Calculated properties

Task: estimate the ωB97M-V/SMD//B3LYP-D4 with no outer waters result for the aqueous conversion of [Zr(C4H3O6)(OH)2(H2O)2]⁻ (distorted pentagonal bipyramidal, singlet, ligand bound by 1 alcohol O, 1 alcohol OH and 1 carboxyl O, protonated at coordinated alcohol O) to [Zr(C4H4O6)(OH)3(H2O)2]⁻ (octahedral, singlet, ligand bound by 1 carboxyl O, protonated at alcohol O ×2) (balanced by liquid water; ligand, in any protonation state: L-tartrate) (remark: not checked against measurements).
Answer: ΔG° at 25 °C 2.1 kJ/mol

Q: What does PBE0-D3(BJ)/SMD//B3LYP-D4 with no outer waters give for the aqueous conversion of [Sr(NH2OH)(OH)(H2O)6]⁺ (dodecahedral, singlet, ligand bound by 1 amine N, protonated at O on N) to [Sr(NH2O)(H2O)7]⁺ (dodecahedral, singlet, ligand bound by 1 O on N) (balanced by liquid water; ligand, in any protonation state: hydroxylamine) (remark: not checked against measurements)?
A: The ΔG° at 25 °C is 8.0 kJ/mol.

Q: What does PBE0-D3(BJ)/SMD//B3LYP-D4 with no outer waters give for the aqueous conversion of [Ce(H3SiO4)2(H2O)6]²⁺ (dodecahedral, singlet, ligand bound by 2 O, protonated at O ×6) to [Ce(H3SiO4)2(H2O)5]²⁺ (capped octahedral, singlet, ligand bound by 2 O, protonated at O ×6) (balanced by liquid water; ligand, in any protonation state: silicate) (remark: not checked against measurements)?
A: The ΔG° at 25 °C is 15.7 kJ/mol.

Q: What does ωB97M-V/SMD//B3LYP-D4 with no outer waters give for the aqueous conversion of [Y(C2H4NO2)(OH)(H2O)5]⁺ (dodecahedral, singlet, ligand bound by 1 amine N and 1 carboxyl O) to [Y(C2H4NO2)(OH)(H2O)6]⁺ (square antiprismatic, singlet, ligand bound by 1 carboxyl O) (balanced by liquid water; ligand, in any protonation state: glycinate) (remark: not checked against measurements)?
A: The ΔG° at 25 °C is 18.1 kJ/mol.

Q: What does PBE0-D3(BJ)/SMD//B3LYP-D4 with no outer waters give for the aqueous conversion of [Ge(C4H4O5)(OH)3]⁻ (trigonal bipyramidal, singlet, ligand bound by 1 alcohol O and 1 carboxyl O, protonated at carboxyl O) to [Ge(C4H3O5)(OH)2]⁻ (square pyramidal, singlet, ligand bound by 1 alcohol O and 2 carboxyl O) (balanced by liquid water; ligand, in any protonation state: L-malate) (remark: not checked against measurements)?
A: The ΔG° at 25 °C is 17.8 kJ/mol.

Task: estimate the ωB97M-V/SMD//B3LYP-D4 with 12 explicit outer waters and a learned potential's vibrations result for the aqueous conversion of [Cu(C6H4O2)2]³⁻ (tetrahedral, singlet, ligand bound by 4 phenolic O) to [Cu(C6H4O2)2]³⁻ (T-shaped, singlet, ligand bound by 3 phenolic O) (ligand, in any protonation state: catecholate) (remark: not checked against measurements; unsure by about 10 kJ/mol).
Answer: ΔG° at 25 °C 11.0 kJ/mol

Task: estimate the PBE0-D3(BJ)/SMD//B3LYP-D4 with no outer waters result for the aqueous conversion of [Sn(H2PO4)2(OH)2(H2O)2] (octahedral, singlet, ligand bound by 2 phosphoryl O, protonated at phosphoryl O ×4) to [Sn(H2PO4)(H3PO4)(OH)3(H2O)] (octahedral, singlet, ligand bound by 2 phosphoryl O, protonated at phosphoryl O ×5) (balanced by liquid water; ligand, in any protonation state: phosphate) (remark: not checked against measurements).
Answer: ΔG° at 25 °C 4.1 kJ/mol

Task: estimate the r²SCAN-D4/SMD//B3LYP-D4 with no outer waters result for the aqueous conversion of [Cr(C3H3O4)(H2O)4]²⁺ (octahedral, quartet, ligand bound by 2 carboxyl O, protonated at carboxyl O) to [Cr(C3H3O4)(H2O)5]²⁺ (octahedral, quartet, ligand bound by 1 carboxyl O, protonated at carboxyl O) (balanced by liquid water; ligand, in any protonation state: malonate) (remark: not checked against measurements).
Answer: ΔG° at 25 °C -4.2 kJ/mol